Calculated properties

HfGe3O8 (C2/m) | HSE | calculated direct band gap: 3.957 eV
Ga (Cmcm), at 12 GPa | GGA-PBEsol | min. optical phonon freq. at Γ (imag. as negative): 53.11 cm⁻¹
ScGaAl2N4 (P3m1), -0.5% uniaxial strain along [0001] | r2SCAN+D3(BJ)-ATM | volume per atom: 11.5 Å³/atom
Mo2TiSi3 (Amm2), +0.75% uniaxial strain along [010] | MACE-MPA-0 (machine-learned potential) | min. optical phonon freq. at Γ (imag. as negative): 103.6 cm⁻¹
SnPb3STe3 (Pmm2) | GGA-PBEsol | min. optical phonon freq. at Γ (imag. as negative): 18.02 cm⁻¹
BaPbSe2 (P63/mmc) | SG4 (remark: without LO-TO splitting) | maximum zone-center phonon frequency (no LO-TO splitting): 167 cm⁻¹
LaY3Sb2Se2 (Pm) | r²SCAN | minimum distance from Sb to its nearest neighbors: 3.030 Å | first-shell Sb bond distance (max.): 3.148 Å
Sc2PbSnO6 (R3) | LAK (remark: doubtful: it includes the strain energy of another functional's geometry) | heat of formation: -2.76 eV/atom